With PBE, we obtain for the TiTaCAl (11-20) surface in R3m (film 6.1 angstroms in thickness) a mean nearest-neighbour (NN) spacing of 2.257 Å, a film thickness measured between the outermost atomic centers of 4.620 Å and a shortest nearest-neighbor distance of 2.037 Å. With PBE+D3(BJ), we obtain for a 2D sheet of NbS2 in R-3m (1 monolayer) a mean nearest-neighbour (NN) spacing of 2.471 Å, an out-of-plane distance between the outermost atoms of 3.099 Å and a lattice parameter a of 3.335 Å.